DFT results

MgZnPI (P3m1), at 8 GPa by GGA-PBEsol (remark: doubtful) => static ε_r 12
Na3Cl2I (P-6m2) by LDA => static ε_r 7